Relaxed structures from a DFT study of these cases:
- the reaction Si(CF3COO)3* + CF3COOH(g) → Si(CF3COO)4* + H* (on O) at a top Si atom (originally bonded to 4 O) on amorphous SiO2 with 1.4 free OH per nm²
- the reaction Si(CF3COO)4* + 4 H* (on O) → Si vacancy holding 4 H + Si(CF3COO)4(g) at a top Si atom (originally bonded to 4 O) on amorphous SiO2 with 1.4 free OH per nm²
- the reaction Si* + 4 CF3COOH(g) → Si vacancy holding 4 H + Si(CF3COO)4(g) at a top Si atom (originally bonded to 4 O) on amorphous SiO2 with 1.4 free OH per nm²
- a top Si atom (originally bonded to 4 O) carrying 3 CF3COO (the surface has 3 H on its O atoms) on amorphous SiO2 with 1.4 free OH per nm²
- a top Si atom (originally bonded to 4 O) carrying 4 CF3COO (the surface has 4 H on its O atoms) on amorphous SiO2 with 1.4 free OH per nm²

They can include metastable forms and reference structures, such as a clean host or a free molecule. Learned potentials proposed many of the starting structures, and made any amorphous part.

A slab (C8F12H12O66Si29), relaxed in r2SCAN+rVV10 with the first 34 atoms held:
127
Lattice="12.0481 0 0 -0.1842 12.0409 0 0 0 30" pbc="T T F"
H 6.495 8.504 6
H 1.397 2.37 6.221
H 5.891 4.253 6.189
H 11.44 11.547 6.235
O 0.269 11.591 6.618
O 0.771 2.226 6.933
O 8.161 3.645 7.092
H 10.633 4.226 7.212
Si 6.606 3.958 7.436
Si 6.571 8.685 7.449
Si 0.771 0.764 7.654
O 7.192 10.182 7.744
H 2.94 4.14 7.884
Si 9.444 3.98 8.027
O 5.941 2.668 8.148
O 7.549 7.546 8.092
O 5.076 8.57 8.086
O 2.237 0.405 8.21
O 6.488 5.182 8.481
O 9.145 0.083 8.704
O 11.695 0.874 8.784
O 9.067 5.368 8.81
O 3.884 10.753 8.875
O 9.703 2.679 8.951
Si 7.654 6.183 8.968
Si 7.948 10.878 9.001
Si 3.326 0.06 9.346
Si 10.2 1.178 9.301
Si 4.285 9.267 9.312
O 8.806 9.659 9.647
O 2.968 8.441 9.835
O 6.863 11.426 10.101
O 5.329 9.28 10.562
O 2.308 11.819 10.685
Si 3.038 4.277 9.375
O 4.47 1.137 9.637
Si 5.37 2.455 9.623
O 3.071 5.869 9.563
O 4.413 3.685 10.029
O 1.804 3.628 10.226
O 6.723 2.331 10.498
O 7.351 6.381 10.546
Si 2.882 7.048 10.623
O 10.383 1.084 10.887
O 1.441 6.905 11.333
Si 9.116 9.442 11.261
O 9.081 3.204 11.646
O 11.726 3.256 11.737
O 4.119 7.097 11.671
O 10.566 10.02 11.652
Si 7.055 11.53 11.703
Si 7.659 2.455 11.78
Si 1.307 3.345 11.756
O 8.981 7.912 11.769
Si 5.036 8.422 11.943
Si 10.439 2.309 11.954
Si 7.664 6.977 12.025
O 7.981 10.282 12.074
Si 1.97 0.28 12.151
O 8.132 0.861 12.175
O 1.937 1.925 12.238
H 10.945 5.452 12.369
O 6.444 7.923 12.508
O 0.288 11.785 12.453
O 5.74 11.785 12.595
O 1.635 4.673 12.679
Si 1.003 6.199 12.722
O 6.756 3.016 12.948
O 11.43 6.088 12.905
O 4.207 9.388 12.906
Si 11.21 10.732 12.976
O 7.868 5.829 13.15
O 2.813 11.695 13.234
O 10.344 1.662 13.397
O -0.041 9.557 13.788
O 9.976 11.362 13.839
Si 9.085 0.614 13.94
O 1.426 7.243 13.9
Si 3.565 10.439 13.942
Si 5.965 11.995 14.256
O 7.558 11.671 14.418
Si 6.99 2.652 14.53
Si 1.098 8.71 14.566
O 8.43 1.951 14.729
H 11.108 6.007 14.714
O 5.877 1.478 14.795
Si 7.596 5.571 14.764
O 2.45 9.581 14.755
O 4.793 11.031 14.849
O 6.915 4.121 15.178
O 6.614 6.767 15.209
F 0.494 0.957 15.272
O 9.049 5.581 15.454
O 0.557 3.665 15.553
H 0.06 5.069 15.551
O 11.428 5.849 15.63
C 11.605 3.051 15.932
O 0.425 8.455 16.033
F 10.586 0.888 16.215
C 11.761 1.534 16.189
O 10.461 3.53 16.231
H 6.425 6.772 16.157
H 11.123 8.654 16.203
O 10.131 8.946 16.498
Si 10.076 5.231 16.712
H 0.664 7.713 16.654
C 9.529 8.137 17.264
F 7.261 8.781 17.297
F 0.286 1.377 17.385
O 9.773 6.939 17.46
O 8.932 4.537 17.81
O 7.072 5.82 17.758
F 6.971 2.568 17.896
O 0.819 6.685 17.884
C 7.684 4.818 18.038
O 11.303 5.041 17.979
C 8.363 8.787 18.056
C 0.33 5.663 18.326
F 8.658 10.05 18.357
C 6.987 3.624 18.736
F 1.295 3.652 19.116
F 5.732 3.918 19.054
F 8.13 8.121 19.177
C 1.038 4.915 19.484
F 7.637 3.258 19.844
F 2.182 5.503 19.808
F 0.248 4.888 20.564

A slab (C8F12H12O66Si29), relaxed in r2SCAN+rVV10 with the first 34 atoms held:
127
Lattice="12.0481 0 0 -0.1842 12.0409 0 0 0 30" pbc="T T F"
H 6.495 8.504 6
H 1.397 2.37 6.221
H 5.891 4.253 6.189
H 11.44 11.547 6.235
O 0.269 11.591 6.618
O 0.771 2.226 6.933
O 8.161 3.645 7.092
H 10.633 4.226 7.212
Si 6.606 3.958 7.436
Si 6.571 8.685 7.449
Si 0.771 0.764 7.654
O 7.192 10.182 7.744
H 2.94 4.14 7.884
Si 9.444 3.98 8.027
O 5.941 2.668 8.148
O 7.549 7.546 8.092
O 5.076 8.57 8.086
O 2.237 0.405 8.21
O 6.488 5.182 8.481
O 9.145 0.083 8.704
O 11.695 0.874 8.784
O 9.067 5.368 8.81
O 3.884 10.753 8.875
O 9.703 2.679 8.951
Si 7.654 6.183 8.968
Si 7.948 10.878 9.001
Si 3.326 0.06 9.346
Si 10.2 1.178 9.301
Si 4.285 9.267 9.312
O 8.806 9.659 9.647
O 2.968 8.441 9.835
O 6.863 11.426 10.101
O 5.329 9.28 10.562
O 2.308 11.819 10.685
Si 3.037 4.277 9.376
O 4.47 1.137 9.637
Si 5.37 2.455 9.623
O 3.068 5.869 9.564
O 4.413 3.685 10.029
O 1.804 3.627 10.227
O 6.723 2.33 10.499
O 7.35 6.382 10.546
Si 2.882 7.048 10.624
O 10.383 1.084 10.887
O 1.442 6.907 11.337
Si 9.116 9.442 11.261
O 9.08 3.203 11.646
O 11.725 3.256 11.737
O 4.12 7.096 11.671
O 10.567 10.02 11.652
Si 7.055 11.529 11.703
Si 7.658 2.454 11.78
Si 1.307 3.345 11.757
O 8.982 7.911 11.77
Si 5.036 8.422 11.942
Si 10.438 2.308 11.954
Si 7.664 6.977 12.024
O 7.981 10.282 12.074
Si 1.97 0.28 12.151
O 8.132 0.86 12.176
O 1.937 1.925 12.239
H 10.944 5.454 12.37
O 6.445 7.924 12.507
O 0.289 11.784 12.455
O 5.74 11.784 12.595
O 1.634 4.673 12.68
Si 1.003 6.199 12.725
O 6.756 3.015 12.949
O 11.43 6.089 12.907
O 4.206 9.388 12.905
Si 11.211 10.731 12.976
O 7.865 5.829 13.148
O 2.814 11.695 13.234
O 10.343 1.662 13.397
O -0.041 9.556 13.788
O 9.977 11.361 13.841
Si 9.084 0.613 13.939
O 1.425 7.241 13.904
Si 3.565 10.439 13.941
Si 5.965 11.994 14.257
O 7.558 11.669 14.419
Si 6.99 2.651 14.531
Si 1.099 8.71 14.568
O 8.429 1.95 14.729
H 11.097 6.021 14.72
O 5.877 1.477 14.796
Si 7.586 5.574 14.761
O 2.45 9.582 14.755
O 4.794 11.03 14.849
O 6.915 4.12 15.179
O 6.589 6.762 15.196
F 0.487 0.972 15.289
O 9.035 5.6 15.458
O 0.541 3.679 15.558
H 0.047 5.082 15.557
O 11.416 5.862 15.636
C 11.589 3.065 15.938
O 0.428 8.46 16.036
H 6.397 6.773 16.143
F 10.577 0.897 16.227
C 11.749 1.549 16.201
O 10.445 3.544 16.235
H 11.123 8.665 16.208
O 10.134 8.963 16.5
Si 10.062 5.246 16.716
H 0.663 7.718 16.657
C 9.521 8.157 17.259
F 7.254 8.8 17.256
F 0.271 1.403 17.4
O 9.76 6.958 17.463
O 8.916 4.555 17.814
O 7.055 5.837 17.753
F 6.965 2.582 17.899
O 0.805 6.695 17.896
C 7.667 4.836 18.037
O 11.285 5.054 17.985
C 8.345 8.811 18.031
C 0.311 5.675 18.338
F 8.634 10.075 18.331
C 6.968 3.643 18.733
F 5.709 3.934 19.036
F 1.293 3.672 19.121
F 8.095 8.149 19.152
C 1.01 4.926 19.5
F 7.607 3.286 19.85
F 2.138 5.529 19.851
F 0.202 4.872 20.566

A slab (C8F12H12O66Si29), relaxed in r2SCAN+rVV10 with the first 34 atoms held:
127
Lattice="12.0481 0 0 -0.1842 12.0409 0 0 0 30" pbc="T T F"
H 6.495 8.504 6
H 1.397 2.37 6.221
H 5.891 4.253 6.189
H 11.44 11.547 6.235
O 0.269 11.591 6.618
O 0.771 2.226 6.933
O 8.161 3.645 7.092
H 10.633 4.226 7.212
Si 6.606 3.958 7.436
Si 6.571 8.685 7.449
Si 0.771 0.764 7.654
O 7.192 10.182 7.744
H 2.94 4.14 7.884
Si 9.444 3.98 8.027
O 5.941 2.668 8.148
O 7.549 7.546 8.092
O 5.076 8.57 8.086
O 2.237 0.405 8.21
O 6.488 5.182 8.481
O 9.145 0.083 8.704
O 11.695 0.874 8.784
O 9.067 5.368 8.81
O 3.884 10.753 8.875
O 9.703 2.679 8.951
Si 7.654 6.183 8.968
Si 7.948 10.878 9.001
Si 3.326 0.06 9.346
Si 10.2 1.178 9.301
Si 4.285 9.267 9.312
O 8.806 9.659 9.647
O 2.968 8.441 9.835
O 6.863 11.426 10.101
O 5.329 9.28 10.562
O 2.308 11.819 10.685
Si 3.036 4.283 9.376
O 4.471 1.137 9.64
Si 5.365 2.46 9.624
O 3.074 5.874 9.557
O 4.416 3.693 10.026
O 1.816 3.624 10.232
O 6.698 2.34 10.541
O 7.337 6.387 10.547
Si 2.893 7.045 10.63
O 10.349 1.039 10.88
Si 9.13 9.435 11.253
O 1.477 6.913 11.362
O 4.156 7.091 11.649
O 9.093 3.171 11.661
O 11.746 3.154 11.701
O 10.574 10.014 11.679
Si 7.052 11.52 11.7
Si 7.667 2.448 11.796
Si 1.302 3.346 11.758
O 8.987 7.905 11.756
Si 10.446 2.266 11.944
Si 5.038 8.423 11.942
Si 7.657 6.995 12.013
O 8.007 10.293 12.072
Si 1.984 0.288 12.153
O 8.113 0.847 12.203
O 1.958 1.925 12.249
O 6.468 7.98 12.511
O 0.312 11.759 12.507
O 5.745 11.761 12.611
O 1.591 4.668 12.689
O 11.388 6.108 12.656
Si 0.944 6.204 12.722
O 4.211 9.379 12.918
O 6.827 3.018 13.014
Si 11.255 10.683 13.003
O 7.77 5.873 13.194
O 2.839 11.708 13.226
O 10.354 1.532 13.353
H 10.914 6.298 13.479
O -0.067 9.494 13.84
Si 9.099 0.567 13.931
O 1.389 7.214 13.936
Si 3.556 10.437 13.937
O 9.985 11.258 13.933
O 5.404 5.951 14.338
Si 5.974 11.969 14.268
O 7.575 11.622 14.418
H 9.223 9.796 14.501
Si 7.091 2.616 14.578
F 11.221 3.884 14.625
Si 6.957 5.601 14.601
Si 1.1 8.659 14.639
O 8.8 8.896 14.597
O 2.429 9.601 14.742
O 5.957 1.457 14.834
O 8.516 1.886 14.801
O 4.774 11.046 14.855
H 9.439 8.24 14.951
H 4.82 5.81 15.091
O 7.074 4.084 15.255
O 10.402 6.589 15.289
H 7.96 8.98 15.258
O 7.63 6.58 15.71
C 11.39 4.473 15.821
F 0.565 5.011 15.845
C 10.322 5.581 15.987
O 6.818 9.246 16.015
O 0.603 8.364 16.154
F 11.313 3.542 16.762
H 0.888 8.992 16.821
O 9.425 5.301 16.856
C 6.515 8.786 17.111
Si 8.161 6.517 17.246
F 4.183 9.094 17.177
O 9.543 9.373 17.21
O 5.335 5.485 17.351
O 7.041 7.824 17.763
C 5.307 9.441 17.825
F 5.419 10.769 17.799
C 9.883 8.526 17.991
O 9.407 7.308 18.103
C 6.126 5.09 18.164
O 7.405 5.413 18.261
F 11.742 9.823 18.674
F 6.381 2.895 18.986
C 10.99 8.779 19.04
F 5.197 9.048 19.091
F 4.442 3.828 19.242
C 5.75 4.051 19.244
F 11.787 7.722 19.188
F 10.428 9.059 20.222
F 6.116 4.469 20.459

A slab (C8F12H12O66Si29), relaxed in r2SCAN+rVV10 with the first 34 atoms held:
127
Lattice="12.0481 0 0 -0.1842 12.0409 0 0 0 30" pbc="T T F"
H 6.495 8.504 6
H 1.397 2.37 6.221
H 5.891 4.253 6.189
H 11.44 11.547 6.235
O 0.269 11.591 6.618
O 0.771 2.226 6.933
O 8.161 3.645 7.092
H 10.633 4.226 7.212
Si 6.606 3.958 7.436
Si 6.571 8.685 7.449
Si 0.771 0.764 7.654
O 7.192 10.182 7.744
H 2.94 4.14 7.884
Si 9.444 3.98 8.027
O 5.941 2.668 8.148
O 7.549 7.546 8.092
O 5.076 8.57 8.086
O 2.237 0.405 8.21
O 6.488 5.182 8.481
O 9.145 0.083 8.704
O 11.695 0.874 8.784
O 9.067 5.368 8.81
O 3.884 10.753 8.875
O 9.703 2.679 8.951
Si 7.654 6.183 8.968
Si 7.948 10.878 9.001
Si 3.326 0.06 9.346
Si 10.2 1.178 9.301
Si 4.285 9.267 9.312
O 8.806 9.659 9.647
O 2.968 8.441 9.835
O 6.863 11.426 10.101
O 5.329 9.28 10.562
O 2.308 11.819 10.685
Si 3.037 4.275 9.374
O 4.472 1.133 9.636
Si 5.366 2.453 9.619
O 3.09 5.867 9.554
O 4.411 3.68 10.031
O 1.802 3.624 10.218
O 6.719 2.32 10.495
O 7.325 6.388 10.542
Si 2.885 7.042 10.615
O 10.366 1.076 10.889
O 1.444 6.911 11.301
Si 9.115 9.443 11.264
O 9.071 3.203 11.637
O 11.714 3.24 11.712
Si 1.294 3.349 11.748
O 4.126 7.092 11.664
O 10.563 10.011 11.675
Si 7.049 11.526 11.701
Si 7.654 2.451 11.771
O 8.964 7.912 11.754
Si 5.032 8.419 11.939
Si 10.429 2.306 11.951
Si 7.658 6.982 12.012
Si 1.955 0.282 12.147
O 7.973 10.28 12.076
O 8.118 0.859 12.185
O 1.925 1.925 12.232
H 10.93 5.319 12.362
O 6.432 7.913 12.542
O 0.279 11.777 12.463
O 5.727 11.779 12.589
O 1.602 4.684 12.656
O 11.364 6.1 12.713
Si 0.92 6.197 12.66
O 6.751 3.015 12.94
O 4.202 9.381 12.908
Si 11.198 10.729 13
O 7.842 5.819 13.125
O 2.805 11.697 13.23
O 10.315 1.677 13.401
O 1.346 7.244 13.844
O -0.056 9.581 13.848
O 9.958 11.379 13.839
Si 9.067 0.62 13.936
Si 3.547 10.437 13.932
Si 5.946 11.992 14.247
O 7.536 11.675 14.423
Si 6.968 2.643 14.518
Si 1.087 8.687 14.56
O 8.407 1.952 14.747
Si 7.79 5.431 14.712
O 5.849 1.478 14.785
O 2.436 9.577 14.751
O 4.778 11.025 14.845
O 0.395 3.582 15.228
O 6.89 4.125 15.161
O 9.287 5.203 15.206
O 9.195 8.273 15.18
F 0.426 0.907 15.347
H 7.406 7.505 15.318
H 0.113 5.047 15.478
O 7.023 6.641 15.545
O 11.611 5.836 15.823
C 11.594 3.048 15.937
H 0.061 6.645 16.096
O 0.6 8.22 16.059
C 11.716 1.539 16.243
F 10.514 0.944 16.283
C 9.592 8.104 16.312
F 10.493 10.304 16.464
O 10.62 3.591 16.559
Si 10.12 5.312 16.651
H 0.7 8.81 16.811
O 9.704 7.008 16.991
H 7.084 6.426 17.076
C 9.937 9.336 17.192
F 0.234 1.389 17.448
O 8.678 4.674 17.624
F 8.81 9.81 17.74
O 7.014 6.137 18.059
O 11.009 5.366 18.187
F 10.788 9.034 18.186
C 7.795 5.171 18.345
F 6.39 3.573 19.263
C 10.653 5.886 19.325
C 7.392 4.402 19.619
F 0.658 7.01 19.648
O 9.552 6.212 19.706
F 8.394 3.668 20.078
C 11.894 6.098 20.224
F 0.541 4.964 20.366
F 6.953 5.214 20.566
F 11.555 6.544 21.426

A slab (C8F12H12O66Si29), relaxed in r2SCAN+rVV10 with the first 34 atoms held:
127
Lattice="12.0481 0 0 -0.1842 12.0409 0 0 0 30" pbc="T T F"
H 6.495 8.504 6
H 1.397 2.37 6.221
H 5.891 4.253 6.189
H 11.44 11.547 6.236
O 0.269 11.591 6.618
O 0.771 2.226 6.933
O 8.161 3.645 7.092
H 10.633 4.226 7.212
Si 6.606 3.958 7.436
Si 6.571 8.685 7.449
Si 0.771 0.764 7.654
O 7.192 10.182 7.744
H 2.94 4.14 7.884
Si 9.444 3.98 8.027
O 5.941 2.668 8.148
O 7.549 7.546 8.092
O 5.076 8.57 8.086
O 2.237 0.405 8.21
O 6.488 5.182 8.481
O 9.145 0.083 8.704
O 11.695 0.874 8.784
O 9.067 5.368 8.81
O 3.884 10.753 8.875
O 9.703 2.679 8.951
Si 7.654 6.183 8.968
Si 7.948 10.878 9.001
Si 3.326 0.06 9.346
Si 10.2 1.178 9.301
Si 4.285 9.267 9.312
O 8.806 9.659 9.647
O 2.968 8.441 9.835
O 6.863 11.426 10.101
O 5.329 9.28 10.562
O 2.308 11.819 10.685
Si 3.047 4.293 9.367
Si 5.366 2.47 9.618
O 3.101 5.883 9.556
O 4.472 1.14 9.655
O 4.412 3.696 10.026
O 1.824 3.632 10.215
O 6.734 2.429 10.464
O 7.352 6.394 10.544
Si 2.874 7.048 10.627
O 10.389 1.074 10.897
O 1.431 6.87 11.308
Si 9.126 9.458 11.257
O 10.596 10.008 11.638
Si 7.671 2.45 11.746
O 9.108 3.191 11.718
O 11.753 3.219 11.666
Si 1.316 3.344 11.734
O 4.1 7.118 11.691
Si 7.1 11.57 11.694
O 8.984 7.94 11.77
Si 5.045 8.423 11.945
Si 10.473 2.307 11.951
Si 7.687 6.992 12.013
Si 1.993 0.283 12.149
O 8.099 0.896 12.065
O 8.024 10.322 12.098
O 1.948 1.92 12.238
O 6.446 7.904 12.514
O 0.332 11.744 12.487
O 1.627 4.642 12.696
O 11.414 6.107 12.744
Si 0.966 6.166 12.697
O 5.808 11.759 12.663
O 6.751 3.026 12.916
O 4.269 9.412 12.934
Si 11.275 10.658 12.959
O 7.921 5.862 13.137
O 2.848 11.706 13.23
H 10.919 5.496 13.315
O 10.569 1.704 13.449
O 1.518 7.201 13.848
O -0.023 9.477 13.792
Si 3.568 10.44 13.947
O 10.062 11.318 13.863
Si 9.554 0.713 14.296
Si 5.935 12.008 14.292
Si 7.059 2.666 14.462
O 9.751 4.652 14.488
Si 1.145 8.63 14.535
O 8.492 1.935 14.634
Si 8.241 5.293 14.632
H 9.866 3.727 14.728
O 2.456 9.569 14.737
O 7.536 11.617 14.652
O 5.967 1.502 14.823
H 7.675 10.63 14.81
O 4.752 11.082 14.896
O 7.192 4.12 15.148
O 7.312 9.181 15.189
F 5.311 7.429 15.43
O 8.183 6.43 15.754
O 10.127 0.733 15.962
H 8.949 7 15.973
O 0.528 8.299 16.014
C 7.076 8.758 16.308
H 10.906 8.242 16.398
H 1.042 7.76 16.624
C 5.758 7.985 16.559
O 9.946 8.268 16.597
C 9.865 0.044 16.976
F 4.83 8.868 16.977
O 9.03 11.006 16.952
F 1.292 11.238 17.184
O 7.755 8.933 17.388
F 5.88 7.044 17.486
Si 9.432 9.416 17.63
O 11.039 10.16 17.837
C 10.254 0.762 18.296
F 11.524 1.137 18.257
C 0.042 9.556 18.347
F 2.401 9.751 18.3
C 1.287 10.475 18.289
F 9.48 1.854 18.364
O 0.098 8.45 18.808
O 9.265 9.168 19.273
F 10.033 0.019 19.365
F 1.294 11.29 19.354
O 7.472 10.45 19.773
C 8.273 9.607 20.047
F 8.269 7.571 21.262
C 8.328 8.899 21.417
F 9.477 9.2 22.037
F 7.317 9.284 22.183

A slab (C8F12H12O66Si29), relaxed in r2SCAN+rVV10 with the first 34 atoms held:
127
Lattice="12.0481 0 0 -0.1842 12.0409 0 0 0 30" pbc="T T F"
H 6.495 8.504 6
H 1.397 2.37 6.221
H 5.891 4.253 6.189
H 11.44 11.547 6.236
O 0.269 11.591 6.618
O 0.771 2.226 6.933
O 8.161 3.645 7.092
H 10.633 4.226 7.212
Si 6.606 3.958 7.436
Si 6.571 8.685 7.449
Si 0.771 0.764 7.654
O 7.192 10.182 7.744
H 2.94 4.14 7.884
Si 9.444 3.98 8.027
O 5.941 2.668 8.148
O 7.549 7.546 8.092
O 5.076 8.57 8.086
O 2.237 0.405 8.21
O 6.488 5.182 8.481
O 9.145 0.083 8.704
O 11.695 0.874 8.784
O 9.067 5.368 8.81
O 3.884 10.753 8.875
O 9.703 2.679 8.951
Si 7.654 6.183 8.968
Si 7.948 10.878 9.001
Si 3.326 0.06 9.346
Si 10.2 1.178 9.301
Si 4.285 9.267 9.312
O 8.806 9.659 9.647
O 2.968 8.441 9.835
O 6.863 11.426 10.101
O 5.329 9.28 10.562
O 2.308 11.819 10.685
Si 2.94 4.287 9.384
Si 5.328 2.507 9.617
O 3.003 5.876 9.593
O 4.484 1.139 9.653
O 4.31 3.685 10.011
O 1.709 3.644 10.26
O 6.656 2.638 10.513
O 7.388 6.433 10.545
Si 2.881 7.063 10.657
O 10.399 1.049 10.89
Si 9.195 9.502 11.243
O 1.47 6.922 11.42
O 10.693 10.001 11.58
Si 7.655 2.53 11.746
O 9.129 3.213 11.716
O 4.147 7.12 11.678
Si 7.136 11.601 11.678
Si 1.29 3.313 11.812
O 9.054 7.972 11.787
O 8.054 0.974 11.909
O 11.742 3.071 11.935
Si 10.393 2.205 12.022
Si 7.716 7.047 12.005
Si 5.066 8.443 11.95
O 8.136 10.405 12.08
Si 2.064 0.284 12.178
O 2.037 1.925 12.256
O 6.493 7.969 12.504
O 0.39 11.769 12.526
H 10.951 6.802 12.568
O 1.609 4.636 12.745
O 5.885 11.751 12.69
Si 1.055 6.188 12.811
O 11.472 6.068 12.919
O 4.299 9.425 12.938
Si 11.419 10.572 12.928
O 6.843 3.058 13.009
O 7.96 5.93 13.135
O 2.933 11.717 13.25
O 10.231 1.479 13.46
O 0.207 9.349 13.578
O 1.636 7.154 13.986
Si 3.681 10.469 13.992
O 10.24 11.061 13.955
H 10.253 4.945 14.063
Si 6.119 12.035 14.304
Si 9.5 0.332 14.367
O 7.765 11.843 14.485
Si 7.022 2.786 14.59
Si 1.266 8.636 14.61
O 9.571 4.599 14.664
Si 8.133 5.398 14.672
O 2.57 9.601 14.796
O 6.037 1.519 14.868
O 4.915 11.099 14.897
H 9.166 2.931 15.046
O 8.493 2.215 15.064
O 6.996 4.306 15.158
O 7.296 9.284 15.33
F 5.04 7.831 15.388
H 9.42 9.074 15.574
O 8.084 6.558 15.768
O 10.199 0.614 15.926
H 8.862 7.123 15.938
O 0.579 8.461 16.051
H 11.654 8.488 16.094
O 9.832 8.588 16.306
C 6.939 8.832 16.389
C 5.545 8.187 16.576
C 10.025 11.897 16.944
O 9.359 10.86 17.024
F 4.711 9.075 17.136
F 5.59 7.11 17.354
O 7.6 8.845 17.52
F 0.169 11.969 17.741
Si 9.247 9.192 17.804
C 11.174 0.355 18.05
F 11.172 1.683 18.082
O 11.087 9.27 18.424
O 9.751 7.605 18.615
F 0.205 6.189 18.737
C 10.906 8.093 18.818
O 7.405 11.501 18.838
F 10.646 11.934 19.241
O 8.846 9.833 19.355
C -0.046 7.263 19.49
F 1.062 7.973 19.626
C 7.985 10.794 19.617
F 11.584 6.859 20.689
C 7.815 10.934 21.148
F 6.998 11.937 21.447
F 7.314 9.804 21.665
F 9.003 11.166 21.727
